r2SCAN+rVV10 run on C2/m TaAs2(20-1) on I4/mmm Sr2ZnN2(110) finished: shortest distance across the interface = 2.02 angstrom, interface dipole potential = 3.07 eV
r2SCAN+rVV10 with HSE06 band edges run on tetragonal zinc germanium arsenide (110)/tetragonal InGaAs2(112) [zincblende (110)] interface, coincidence cell 2 (remark: not checked against measurements) finished: hole barrier from the film into the substrate = 0.01 eV, electron barrier from the substrate into the film = 0.47 eV